Calculated properties

When orthorhombic WLaC2 [Cmcm] is calculated with r²SCAN, the total magnetic moment per atom is 0.00 μB/atom.

We ran r2SCAN+rVV10 on monoclinic HfTl2Se3 [P21/m] and found that its total magnetic moment per atom is 0.00 μB/atom.

When monoclinic Co2(SO4)(OH)4·H2O [C2/c] is calculated with r2SCAN+rVV10, the total magnetic moment per atom is 0.00 μB/atom.

We ran r²SCAN on Na2OsTaO6 [P21/c] and found that its total magnetic moment per atom is 0.00 μB/atom.

We ran GGA-PBE on Ho3ScO6 [R-3] (remark: 4f moments left out) and found that its total magnetic moment per atom is 0.00 μB/atom.

We ran vdW-DF-cx on monoclinic diarsenic trisulfide (As2S3) [Cc] and found that its total magnetic moment per atom is 0.00 μB/atom.

When monoclinic KSi2N3 [P21/c] is calculated with r2SCAN+rVV10, the total magnetic moment per atom is 0.00 μB/atom.

When tetragonal sodium manganese(III) oxide (NaMnO2) [I41/a] is calculated with r²SCAN, the total magnetic moment per atom is 0.00 μB/atom.

We ran r2SCAN+rVV10 on monoclinic ZnLi2SiSe4 [Pc] and found that its total magnetic moment per atom is 0.00 μB/atom.

We ran PBE0 on orthorhombic Mn8Rb7F23 [Amm2] and found that its total magnetic moment per atom is 0.00 μB/atom.

We ran GGA-PBE on La2MnScO6 [P21/c] and found that its total magnetic moment per atom is 0.00 μB/atom.

When CsGaO2 [Fmm2] is calculated with r2SCAN+U, the total magnetic moment per atom is 0.00 μB/atom.

When tetragonal Mn4Na3Sb4 [P4mm] is calculated with r²SCAN, the total magnetic moment per atom is 0.00 μB/atom.

When orthorhombic Ag3I2Br [Pmmm] is calculated with r2SCAN+rVV10, the total magnetic moment per atom is 0.00 μB/atom.

We ran r²SCAN on monoclinic RhLuGd2S6 [P21/c] (remark: the magnetic order is undecided) and found that its total magnetic moment per atom is 0.00 μB/atom.

When ScAlCO [P-3m1] is calculated with r2SCAN+rVV10, the total magnetic moment per atom is 0.00 μB/atom.